First-principles data

amorphous indium gallium zinc oxide with an atomic ratio of In:Ga:Zn = 2:2:1, Ga atom (bonded to 4 O at 1.81 to 1.95 Å), melt-quench model no. 6, without defects by LAK on r²SCAN geometries (remark: such values missed their lab check; a learned potential made the glass) -> ⁷¹Ga NMR quadrupolar coupling parameter C_Q -20.9 MHz
clean Si(111)-2×2 with adatoms, band of the twist of SiH2 bonded to two Si (mixed with the rock of SiH3 bonded to Si; one mode per cell) at the reacting site after the step Si2H6(g) → Si2H5* + H* (at an adatom and the nearest rest atom (bare Si and bare Si)), computational cell 1.5 nm² in area by rev-vdW-DF2 (remark: the product may have lower forms) -> harmonic frequency 650 cm⁻¹
alpha-tellurium dioxide [P4<sub>1</sub>2<sub>1</sub>2], Li<sub>i</sub> by r2SCAN (remark: this charge state isn't settled) -> r<sub>min</sub>(Li–O), charge state q = -1 1.94 Å
gaseous Ti(NH2)2(NMe2)2⁺, doublet, cation of: diamidobis(dimethylamido)titanium by ωB97X-D3(BJ) -> ZPE 5.811 eV